* CuFePb (space group P4/nmm): SCAN+rVV10 density of states within about 0.2 eV of the Fermi energy 0.596 states/eV per atom, degree of spin polarisation around EF -41.33 %, highest spin magnetic moment among all atomic sites 2.861 μ_B